First-principles data

- Ca2CdSbBi (space group Cmc2_1): r2SCAN+D4 direction-averaged hole mass mh (harmonic mean) 0.136 m0
- FrLuTe2 (space group P63/mmc): r2SCAN+SOC direction-averaged hole mass mh (harmonic mean) 0.361 m0
- Fr2Na6Te3Se (space group Fmm2): SCAN direction-averaged hole mass mh (harmonic mean) 1.466 m0
- H5NI2 (space group Imm2): GLLB-SC (remark: doubtful) direction-averaged hole mass mh (harmonic mean) 0.672 m0
- AgMg2BO4 (space group I-42m): r²SCAN direction-averaged hole mass mh (harmonic mean) 1.362 m0
- Mg4HgO5 (space group I4/m): LAK (remark: doubtful) direction-averaged hole mass mh (harmonic mean) 1.900 m0
- Zr2SnS6 (space group C2/m): rVV10 direction-averaged hole mass mh (harmonic mean) 0.630 m0, Voigt–Reuss–Hill shear modulus 20.23 GPa, E_VRH 51.19 GPa, highest Γ-point phonon frequency of the simulation cell 324.5 1/cm, νH 0.265
- lithium selenogallate (space group P-4m2): HSE (remark: doubtful) direction-averaged hole mass mh (harmonic mean) 0.517 m0
- BTaO4 (space group F-43m): GGA-PBEsol (remark: doubtful) direction-averaged hole mass mh (harmonic mean) 1.879 m0
- MgZn4SeTe4 (space group Imm2): GGA-PBEsol direction-averaged hole mass mh (harmonic mean) 0.238 m0, Voigt–Reuss–Hill shear modulus 20.48 GPa, E_VRH 53.96 GPa, νH 0.317, longitudinal sound speed in the polycrystalline material 3.821 km/s
- Zr2PtS4Se2 (space group P3m1): r2SCAN+D3(BJ) direction-averaged hole mass mh (harmonic mean) 1.418 m0
- B1 sodium bromide, uniaxially strained by +1% along [110]: DFT-LDA direction-averaged hole mass mh (harmonic mean) 1.028 m0, elastic strain energy 0.248 meV/atom, applied uniaxial stress (σ > 0 for tension) 0.323 GPa
- ZnAlGaSe2STe (space group P1): TASK direction-averaged hole mass mh (harmonic mean) 0.412 m0
- Y3CuO6 (space group P2/m): r2SCAN+D3(BJ) direction-averaged hole mass mh (harmonic mean) 1.210 m0
- ZnInAlTe4 (space group I-4): r²SCAN direction-averaged hole mass mh (harmonic mean) 0.296 m0
- ZrSn3S4Se4 (space group P3m1): DFT-LDA (remark: doubtful) direction-averaged hole mass mh (harmonic mean) 0.563 m0
- Y3GaO6 (space group R3): GGA-PBEsol (remark: doubtful) direction-averaged hole mass mh (harmonic mean) 2.653 m0
- SnPb4SeTe4 (space group C2/m): r²SCAN (remark: doubtful) direction-averaged hole mass mh (harmonic mean) 0.121 m0
- Cd4TeSe3 (space group P-43m): GGA-PBEsol direction-averaged hole mass mh (harmonic mean) 0.111 m0, Voigt–Reuss–Hill shear modulus 14.81 GPa, E_VRH 40.36 GPa, highest Γ-point phonon frequency of the simulation cell 176.9 1/cm, alloy formation enthalpy from the F-43m parent compounds CdTe and CdSe 11.11 meV/atom, νH 0.363
- CsPbTlCl6 (space group P312): mBEEF (remark: doubtful) direction-averaged hole mass mh (harmonic mean) 6.398 m0
- Li2SnGeS4 (space group Cm): GGA-PBEsol (remark: doubtful) direction-averaged hole mass mh (harmonic mean) 0.789 m0
- LaHgO6I (space group P312): r²SCAN direction-averaged hole mass mh (harmonic mean) 3.562 m0
- Cs4SnPb3Sb4 (space group P3m1): GGA-PBEsol direction-averaged hole mass mh (harmonic mean) 0.243 m0, Voigt–Reuss–Hill shear modulus 10.74 GPa, E_VRH 27.51 GPa, elastic stiffness coefficient c11 41.06 GPa, elastic stiffness coefficient c12 13.38 GPa, elastic stiffness coefficient c13 14.23 GPa
- InGa2Al2As5 (space group Imm2): DFT-LDA direction-averaged hole mass mh (harmonic mean) 0.110 m0
- Rb3KBr4F4 (space group Amm2): HSE direction-averaged hole mass mh (harmonic mean) 2.099 m0, Voigt–Reuss–Hill shear modulus 6.82 GPa, E_VRH 18.29 GPa, highest Γ-point phonon frequency of the simulation cell 296.3 1/cm, alloy formation enthalpy from the I4/mmm parent compounds KBrF and RbBrF 2.919 meV/atom, νH 0.342
- Li2ThGeSe2S2 (space group P2/m): r²SCAN direction-averaged hole mass mh (harmonic mean) 0.351 m0, highest Γ-point phonon frequency of the simulation cell 303.3 1/cm
- Li2PdH4 (space group I4/mmm): EV93 direction-averaged hole mass mh (harmonic mean) 1.446 m0
- YScIn2N4 (space group R3m): MS-PBEl direction-averaged hole mass mh (harmonic mean) 0.419 m0
- MgAl2SeS3 (space group Cm): DFT-LDA (remark: doubtful) direction-averaged hole mass mh (harmonic mean) 0.873 m0
- magnesium metaniobate (space group P2_1/c): HLE17 (remark: doubtful) direction-averaged hole mass mh (harmonic mean) 3.851 m0
- AlBAs2 (space group P-4m2): GGA-PBEsol direction-averaged hole mass mh (harmonic mean) 0.216 m0
- BeHg3S4 (space group P-43m): r²SCAN direction-averaged hole mass mh (harmonic mean) 0.885 m0